* ordered In0.25Al0.75P (Amm2), biaxially strained by +2% in the (100) plane: HSE computed minimum direct band gap 2.048 eV